Compound; Symmetry; System; Theory; Remark; Result
phenacite-type germanium nitride; -; neutral Vac_Ge, supercell size: 28 atoms, chemical potential limit: N-rich; GGA-PBE; doubtful: it includes the strain energy of another functional's geometry; ΔEf 7.79 eV
ordered SnS1.5Se0.5; C2/m, monoclinic; -; PET-OMAD-S+D3(BJ) (machine-learned potential); -; formation enthalpy -0.53 eV atom⁻¹
Sr2Br2ClI; P3m1; -; DFT-LDA; -; atomic volume 43.3 A^3/atom
FeMn; Pm-3m, cubic; (110) surface, 3.9 Å slab; DFT-LDA; doubtful; E_vac − EF 3.95 eV